DFT results

the HP-LaPtSn(10-10) surface was studied in r²SCAN+rVV10, where its WF equals 2.8 eV.
the tetragonal Ir4 Ni5(301) surface in I4/mmm was studied in DFT (r2SCAN), where its WF equals 5.3 eV.
Within DFT (r2SCAN), the (10-13) surface of YPd2Al in P63/mmc is found to have a WF of 3.7 eV.
the cubic Cd2 Hf4 N1(100) surface in Fd-3m was studied in r²SCAN+rVV10, where its WF equals 4.0 eV.
the tetragonal Bi1 Cd1 Cs1(001) surface in P4/nmm was studied in RPBE, where its WF equals 1.8 eV.
Within DFT (r2SCAN), the monoclinic Ag3 Au1 La1(001) surface in P21/m is found to have a WF of 4.1 eV.
Within DFT (PBEsol), the (10-10) surface of Ti2GaO in P63/mmc is found to have a WF of 3.5 eV.
Within r²SCAN+rVV10, the monoclinic N5 O1 Ti6(131) surface in C2/m is found to have a WF of 2.6 eV.